Computed values

[r2SCAN] Al (Fm-3m), cleavage through a sheet of interstitial H in the (111) plane, 1.61 H per nm² or 1 per 9 primitive cells of the plane, neutral cell, cut between atomic planes 2.30 Å apart: rigid separation energy in the large-separation limit = 1.746 J/m²
[r2SCAN] copper (#225), cleavage along the (211) plane, fracture between adjacent planes of atoms initially 0.73 Å apart: rigid decohesion energy at an opening of 1.05 Å = 1.921 J/m², rigid decohesion energy at an opening of 1.4 Å = 2.462 J/m², rigid decohesion energy at an opening of 1.9 Å = 2.993 J/m², rigid decohesion energy at an opening of 2.6 Å = 3.394 J/m², rigid decohesion energy at an opening of 3.6 Å = 3.611 J/m², rigid separation energy in the large-separation limit = 3.680 J/m²